We ran r2SCAN+rVV10 on Ir/Ir(111), single adatom at a B-type step with alternating Ir and Bi edge atoms (remark: this method missed its lab check on barriers; the adatom is metastable, as it's lower once it enters or rearranges the surface; it may sink or react before it hops; the added element's arrangement is assumed) and found that its migration barrier on the upper terrace, by hopping is 0.311 eV, its diffusion barrier for hopping along the lower step edge is 1.091 eV, its step-descent barrier by hopping, from the upper step edge is 1.605 eV, its Ehrlich–Schwöbel barrier via hopping (saddle-point energy at the step minus that on the terrace) is 1.274 eV, its downhill exchange barrier at the step, from the upper edge is 0.558 eV and its ΔEES for the exchange mechanism, ETS(descent) − ETS(terrace) is 0.227 eV. When Ti incorporated on the Nb sublattice in B-Nb2O5 is calculated with DD-RSH-CAM (remark: this method missed its lab check), the highest stable charge state is 3 e and the lower limit of the stable charge states is -1 e.